DFT results

Q: What does HSE06 on r2SCAN geometries give for a Ga atom (neighbours O at 1.84, 1.84 and 1.88 Å; nearest metal Zn at 3.04 Å; 1.84 Å from the defect) with the most spin in its sphere at an O vacancy holding one H (charge 0; as H on metal; the missing O was bonded to 1 Ga and 2 Zn; nearest metals Ga at 1.8 Å, Zn at 1.9 Å, Zn at 2.1 Å, Zn at 2.8 Å and Zn at 3.8 Å) in InGaZnO4 in a low-density amorphous state at 5.24 g/cm³ (remark: not checked against measurements; a learned potential made the glass; it may ionize in a larger cell; this method's Ga and In couplings were 30 to 70% too small in two measured radicals; the isotropic part lacks core polarization; this form is never the stable one in HSE06)?
A: The isotropic ⁶⁹Ga hyperfine coupling is 1404 MHz, the principal ⁶⁹Ga hyperfine value (smallest in size) is 1353 MHz, the principal ⁶⁹Ga hyperfine value (middle in size) is 1356 MHz and the principal ⁶⁹Ga hyperfine value (largest in size) is 1503 MHz.

Q: What does r2SCAN on HSE06 geometries give for the vacancy–titanium complex (V_N–Ti_Si) in beta-silicon nitride (charge -3, spin 1, on the N site with 3 Si at a mean 1.74 Å, about Cs symmetry, nucleus: Ti with 3 N at 2.02 to 2.11 Å and 2 Si at 2.48 Å, part of the defect and with the most spin) (remark: transition-metal guests' couplings missed their lab check; the ground state is unsure; much of the isotropic part may be the PAW potential's error; the orbital term is left out, and may be large; in a test radical the isotropic part was over 25% off the all-electron value)?
A: The isotropic ⁴⁷Ti hyperfine coupling a is -0.06 MHz.

Q: What does ωB97X-D3(BJ) give for gaseous CF2ClI⁺ (doublet, cation of: chlorodifluoroiodomethane)?
A: The F-C-I angle is 110 degrees.

Task: estimate the RPBE + transition-state theory with a kT/h prefactor result for a Si dangling bond back-bonded to three C atoms near the interface of SiO2 on the polar (0001) and (000-1) faces of 4H-SiC (0.8 Å into the 4H-SiC from interface 1, the Si face, (0001), of 4H-SiC against SiO2, total charge 0, reaction: Si• + HF → Si-F + H) (remark: one path at one site in one model; the released atom ends up bonded, not free; more than one step, with one saddle converged; not checked against measurements).
Answer: log10 of the zero-point-corrected forward rate per second (at 125 °C) -2.2, log10 of the zero-point-corrected forward rate per second (at 400 °C) 4.2, log10 of the zero-point-corrected reverse rate per second (at 125 °C) -17.8 and log10 of the zero-point-corrected reverse rate per second (at 400 °C) -5.0

Q: What does harmonic transition-state theory on rev-vdW-DF2 give for loss of one I atom from adsorbed SiCl2I2 to the surface, forming SiCl2I* and I*, on Si-terminated CoSi2(111) (remark: this method missed its lab check on barriers)?
A: The log10 of the forward rate constant in s⁻¹ (200 °C) is 9.4, the log10 of the forward rate constant in s⁻¹ (300 °C) is 10.0, the log10 of the forward rate constant in s⁻¹ (400 °C) is 10.5, the log10 of the backward rate constant in s⁻¹ (300 °C, per site at unit coverages) is -2.4 and the log10 of the reaction probability per collision from the gas (300 °C) is -2.6.

Task: estimate the rev-vdW-DF2//PBE0-D3(BJ) result for the gas-phase reaction Ni(CH2CHCH2)Cp → Ni + cyclo[CH(CH2CHCH2)CHCHCHCH] (remark: not checked against measurements; a ground state's spin is unsure).
Answer: reaction enthalpy at 298 K 422.2 kJ/mol

Q: What does r2SCAN+rVV10 give for polar orthorhombic (Pca21) HfO2 with La on 12.5% of the cation sites, Ti on 6.25% of the cation sites and compensating vacancies on 3.12% of the O sites (stress-free, one quasi-random Hf26La4Ti2O62 cell, single domain, axis 1 the long one and 3 along the polarization as counted from fluorite) (remark: not checked against measurements; the polar phase is strongly distorted; uncertain, as one strain is very soft)?
A: The piezoelectric constant d31 is -2.5 pm/V, the piezoelectric constant d32 is 0.4 pm/V, the piezoelectric constant d15 is -8.3 pm/V and the piezoelectric constant d24 is 4.7 pm/V.

Task: estimate the r2SCAN-D4/SMD//B3LYP-D4 result for the aqueous oxidation of the Si-Ge bond of SiH2(OH)-Ge(SiH3)3 (a cluster model of SiGe) by peracetic acid (3 further explicit waters, etchant at 1 mol/L, multistep oxidation) (remark: this method missed its lab check; ωB97M-V's barriers for Ge and SiGe are far above those from measured etch rates).
Answer: Gibbs energy barrier at 25 °C (largest rise from the reactants or any minimum reached first) 57.1 kJ/mol and log10 of the Eyring rate per bond in s⁻¹ (25 °C, 1 mol/L of etchant) 2.8

Q: What does RPBE//rev-vdW-DF2 give for Ru(PhEt)(chd) adsorbed on Ru(0001) precovered with 5.0 H per nm² (1.59 nm² cell, PhEt: ethylbenzene, chd: 1,3-cyclohexadiene) (remark: the same calculation in rev-vdW-DF2 missed its lab check on clean surfaces; the search may have missed a lower arrangement of the layer)?
A: The adsorption energy (negative if bound) is 0.47 eV and the change in adsorption energy from the clean surface (positive if weaker) is 0.08 eV.

Q: What does r2SCAN-D4//ωB97X-D3(BJ) give for the gas-phase reaction SiCl(CH3)3 + Si(CH3)(OSiH3)3 → Si(CH3)4 + SiCl(OSiH3)3 (second reactant: a molecular model of a methyl; surface modeled: a low-k organosilicate) (remark: not checked against measurements; another of the model's groups binds in the highest saddle, which may lie too low)?
A: The transition-state enthalpy at 298 K (relative to the separated reactants, singlet path, step 2 of 2) is 214.6 kJ/mol.

Task: estimate the rev-vdW-DF2 result for the reaction CH3C(C)O* → CH3CC* + O* on Ru/Si-terminated CsCl-type RuSi(110) (remark: not checked against measurements).
Answer: reaction energy (each species adsorbed separately) 0.02 eV

Q: What does r²SCAN give for a free-standing (100) slab, 1.73 nm thick, of molybdenum (Im-3m) (thickness of 11 atomic planes) (remark: this method missed its lab check on elements' work functions)?
A: The work function is 3.77 eV.

Task: estimate the r2SCAN+rVV10 result for the band of the O-H stretch of weakly hydrogen-bonded OH bonded to Si (the lower in wavenumber of 2 such; one mode per cell) at the reacting site before the step O-HfCl3* + N2H4 → O-HfCl2(NHNH2)* + HCl (earlier: HfCl4 binds at O-H and loses Cl as HCl) on hydroxylated α-cristobalite SiO2(101) (single silanols, 4.9 OH/nm²) (slab model with a cell area of 1.6 nm²) (remark: such values missed their lab check in r2SCAN+rVV10).
Answer: harmonic wavenumber 3634 cm-1 and harmonic wavenumber with D in place of H 2647 cm-1

Q: What does r2SCAN-D4//ωB97X-D3(BJ) give for the gas-phase dissociation SI2 → SI + I (remark: not checked against measurements)?
A: The bond dissociation energy at 0 K is 1.54 eV.

Task: estimate the ωB97M-V//r2SCAN+rVV10 result for the reaction Hf* + 4 Cl* + 3 HI(g) → Hf vacancy + HfClI3(g) + 3 HCl(g) at a top Hf atom (originally bonded to 4 O and 3 Cl) on chlorinated monoclinic HfO2(-111), with 9.2 Cl per nm² (1.31 nm² cell) (remark: r2SCAN+rVV10 missed its lab check on which materials etch; includes the strain of a crowded layer; may include a rearrangement of the surface).
Answer: overall reaction energy per atom removed 2.23 eV

Task: estimate the RPBE on rescaled r2SCAN geometries result for a free-standing (111) slab, 0.66 nm thick, of rhodium metal (Fm-3m) (3 atomic layers thick, top surface covered by an ordered oxygen overlayer at 8 atoms nm⁻²) (remark: functionals differ widely on its moments).
Answer: density of states at the Fermi level (per atom of the conductor) 1.75 states/(eV atom)

Task: estimate the r2SCAN+rVV10 result for pseudomorphic Co/Ni(111).
Answer: biaxial misfit strain (positive if stretched) (against its own hcp (0001)) -0.5 %

Task: estimate the HSE06 on r2SCAN geometries result for an O atom (bonded to 3 Ga; 2.67 Å from the defect) at an O vacancy holding two H (charge +2; as one H on metal and a hydroxyl; the missing O was bonded to 1 In, 2 Ga and 1 Zn; nearest metals Zn at 1.8 Å, In at 2.0 Å, Ga at 2.4 Å, Ga at 2.8 Å and Ga at 3.2 Å) in amorphous In-Ga-Zn oxide (In:Ga:Zn = 1:2:1) (remark: such values missed their lab check; a learned potential made the glass; includes a lasting rearrangement of the glass).
Answer: quadrupole coupling C_Q of ¹⁷O 5.28 MHz

Q: What does B3LYP-D4/C-PCM give for the third intermediate in the aqueous cleavage of the Si-O bond of SiH-O at a corner of the cage Si4O6, whose other corners bear H (a cluster model of hydrogen silsesquioxane) by water (helped by H3PO4) (3 further explicit waters, etchant at 1 mol/L, associative path; at this point: adduct)?
A: The Si-O distance (bond to the leaving group) is 1.712 Å.

Q: What does CCSD(T)//PBE0-D3(BJ) give for the gas-phase reaction Sb(NEtMe)3 → SbH(NEtMe)2 + MeN=CHMe (remark: not checked against measurements)?
A: The reaction enthalpy at 298 K is 88.6 kJ/mol.

Q: What does rev-vdW-DF2//r2SCAN+rVV10 give for the reaction O-[C4H12NSi]* + WCl5 → O-WCl4* + [C4H12NSi]Cl at a full inhibitor layer of bis(dimethylamino)dimethylsilane (bound by SiMe2(NMe2)2 + H* → SiC4H12N* + C2H7N; 1.8 per nm²), less one molecule per cell, on amorphous Al2O3 with 7.2 OH/nm² (1.11 nm² periodic slab model) (remark: not checked against measurements; one patch of a glass that a learned potential made; other bonds change too; the slab has a lower form)?
A: The reaction energy (from the separated reactants to the adsorbed products) is -1.04 eV and the reaction energy (from the separated reactants to the separated products) is -0.75 eV.

Task: estimate the transition-state theory on ωB97M-V//r2SCAN+rVV10 result for the reaction Si-H* + aniline → Si-NHPh* + H2 on H-passivated 4H-SiC(0001) with one H atom per top-layer Si (0.98 nm² slab cell, gas phase at 10 Pa) (remark: not checked against measurements; on the hexagonally stacked one of this polytype's two terraces).
Answer: log10 of the rate constant of desorption of the gaseous product in s⁻¹ (250 °C) 12.1

Task: estimate the ωB97X-D3(BJ) result for gaseous Cu(dmap)⁺ (doublet, cation of: (1-dimethylamino-2-propoxo)copper).
Answer: zero-point energy 4.745 eV

Task: estimate the transition-state theory on r2SCAN+rVV10 (no better than guessing on published processes) result for the initial uptake of bis(cyclopentadienyl)ruthenium after the inhibitor (dimethylamino)trimethylsilane (100 Pa; a full layer wherever it stays) on clean TiN(100) vs. a-SiO2 with 4.1 OH/nm² (under 10 Pa of precursor) (remark: this method missed its lab check on sticking probabilities; first steps on ideal surfaces, not a film's selectivity; one patch of a glass that a learned potential made; the limits are for a further step that takes 1 s or no time; the slab has a lower form; this approach missed its lab check on selectivity; uptake on SiO2 may be too high; uptake on TiN(100) may be too high).
Answer: lower limit of log10 of the uptake rate on TiN(100) over that on SiO2 (150 °C) 33.3, lower limit of log10 of the uptake rate on TiN(100) over that on SiO2 (250 °C) 27.2, upper limit of log10 of the uptake rate on TiN(100) over that on SiO2 (150 °C) 39.3 and upper limit of log10 of the uptake rate on TiN(100) over that on SiO2 (250 °C) 32.0